DFT results

Ru₃MoSi₄ in R3, no. 146 by BEEF-vdW -> enthalpy of formation -0.5 eV atom⁻¹
GaPdAg in P6̄m2, no. 187 by hybrid DFT (HSE06) -> mean density of states in a window of roughly ±0.2 eV centred on E_F 0.268 states/eV per atom, ⟨v_F⟩ 11.38 10⁵ m/s